First-principles data

Q: What does PET-MAD give for a (10-11)-oriented surface of rhombohedral InCuNi3Tb [R3m]?
A: The transition-state energy for splitting CO by a learned potential, which relaxed the structures is -1.27 eV, the adsorption energy of whole CO by a learned potential, which relaxed the structures is -2.58 eV and the energy of CO's fragments side by side by a learned potential, which relaxed the structures is -2.33 eV.

Q: What does PET-MAD give for the (001) tetragonal NdNiRuP<sub>2</sub> surface [P4/nmm]?
A: The transition-state energy for splitting CO by a learned potential, which relaxed the structures is -1.55 eV, the adsorption energy of whole CO by a learned potential, which relaxed the structures is -2.40 eV and the energy of CO's fragments side by side by a learned potential, which relaxed the structures is -2.73 eV.

Task: estimate the PET-MAD result for a (100)-oriented surface of cubic InNi4Tb [F-43m].
Answer: transition-state energy for splitting CO by a learned potential, which relaxed the structures -0.20 eV, adsorption energy of whole CO by a learned potential, which relaxed the structures -2.21 eV and energy of CO's fragments side by side by a learned potential, which relaxed the structures -1.42 eV

Q: What does PET-MAD give for the (001) monoclinic ScNi<sub>3</sub>Ru<sub>3</sub>P<sub>4</sub> surface [Pm]?
A: The transition-state energy for splitting CO by a learned potential, which relaxed the structures is 0.60 eV, the adsorption energy of whole CO by a learned potential, which relaxed the structures is -1.98 eV and the energy of CO's fragments side by side by a learned potential, which relaxed the structures is -2.33 eV.